DFT results

- Ga2SbB3N6 in P3m1: PET-OMat-S (machine-learned potential) mean atomic volume 9.4 Å³ per atom